First-principles data

YCuSnTe$_3$ (space group Pnma) was studied in HSE06, where its calculated electronic band gap equals 1.24 eV.
Cs2MoCl6 (space group Fm-3m) was studied in HSE06, where its calculated electronic band gap equals 1.46 eV.
Cs$_2$NaMnF$_6$ (space group C2/m) was studied in r2SCAN+U, where its calculated electronic band gap equals 1.64 eV.
Within HSE06, C$_{15}$H$_{14}$O$_4$S (space group P$\bar{1}$) is found to have a calculated electronic band gap of 3.07 eV.
Yb$_2$Co$_2$SiC (space group Immm) was studied in HSE06, where its calculated electronic band gap equals 0.00 eV.
RbWO$_2$F$_3$ (space group Imma) was studied in HSE06, where its calculated electronic band gap equals 5.79 eV.
Within r2SCAN, Na2HoMoO4(PO4) (space group Ibca) (remark: 4f levels left out) is found to have a calculated electronic band gap of 4.63 eV.
Pd$_2$HfTe$_3$ (space group P2$_1$/m) was studied in r2SCAN+rVV10, where its calculated electronic band gap equals 0.00 eV.
CuMg$_5$Ni$_2$O$_8$ (space group P4/mmm) was studied in HSE06, where its calculated electronic band gap equals 1.37 eV.
Within r2SCAN, MnPt$_3$ (space group Cmmm) is found to have a calculated electronic band gap of 0.00 eV.
Within HSE06, Cu2NiSi (space group I-4m2) is found to have a calculated electronic band gap of 0.00 eV.
Na$_2$InCrO$_4$ (space group P2/m) was studied in HSE06, where its calculated electronic band gap equals 4.25 eV.